First-principles data

crystal & symmetry & system & functional & vacuum work function [eV] \\
\hline
SnCu$_3$ & P6$_3$/mmc & (0001) face, top layer SnCu3, then SnCu3 & r2SCAN & 4.65 \\
quadruple perovskite Fe$_4$Cu$_3$SrO$_{12}$ & - & (110) face, top layer 2 O, then Cu$_2$Fe$_2$O$_2$ & r2SCAN & 6.28 \\
B2 GaRu & Pm$\bar{3}$m & (100) face, top layer Ru, then Ga & r2SCAN & 4.68 \\
Pt$_2$Pd$_4$La & I4/mmm & (100) face, top layer 2 Pd, then LaPt$_2$ & r2SCAN & 4.34 \\
CdPo & F-43m & (111) surface, ending in Cd over Po & r2SCAN+rVV10 & 2.73 \\
Ba$_3$Ge$_5$ & Cmcm & (001) face, top layer 2 Ba, then Ge & r2SCAN & 2.30 \\
Al$_8$Cu$_4$U & I4/mmm & (100) face, top layer Al, then Al and 4 Cu & r2SCAN & 4.46 \\
GaNiHf & P$\bar{6}$2m & (11$\bar{2}$0) face, top layer Ga, then 2 Hf & r2SCAN & 3.99 \\
FeB4 & Pnnm & (100) surface, ending in Fe over B & r2SCAN & 4.11 \\
Fe$_3$N$_2$ & Pbcm & (001) face, top layer FeN, then Fe & r2SCAN & 3.95 \\
Zn$_3$RuSc$_2$ & R$\bar{3}$m & (0001) face, top layer 3 Zn, then Sc & r2SCAN & 4.52 \\
AlGa$_3$Pt$_4$Ca$_2$ & P$\bar{4}$m2 & (100) face, top layer CaPt$_2$Ga$_2$, then CaPt$_2$GaAl & r2SCAN & 3.88 \\
Sn$_2$Sc$_6$C & Fm$\bar{3}$m & (110) face, top layer a half layer of Sc, then Sc$_2$Sn$_2$C & r2SCAN & 3.55 \\
MnV5O12 & C2 & (110) surface, ending in O over MnO & r2SCAN & 4.75 \\
CaCuIn2 & Cmcm & (001) surface, ending in half a plane of In over CaCu & r2SCAN & 3.95 \\
Al$_4$GaAu$_3$Ca$_2$ & P$\bar{4}$m2 & (100) face, top layer CaAu$_2$Al$_2$, then CaAuGaAl$_2$ & r2SCAN & 4.00 \\
BiAg$_3$Te$_4$ & C2/m & (100) face, top layer AgBiTe$_2$, then Te & r2SCAN+rVV10 & 4.70 \\
NiFeP & P$\bar{6}$2m & (11$\bar{2}$1) face, top layer 2 P, then 2 Fe & r2SCAN & 4.78 \\
Y2PdCuAl4 & Amm2 & (100) surface, ending in half a plane of Al over YCu & r2SCAN & 3.63 \\
manganese mononitride (MnN) & F$\bar{4}$3m & (100) face, top layer a half layer of N, then Mn & r2SCAN & 5.16 \\
Sc$_7$C$_5$ & C2/m & (101) face, top layer Sc, then Sc and Sc & r2SCAN & 3.31 \\
CaNi3 & R-3m & (01-12) surface, ending in 3 Ni over Ca & r2SCAN & 3.49 \\
niobium diphosphide (NbP$_2$) & C2/m & (001) face, top layer a half layer of P, then P & r2SCAN & 4.86 \\
Cu2Ru3O8 & C2/m & (42-1) surface, ending in Cu over Ru3O8 & r2SCAN & 5.22 \\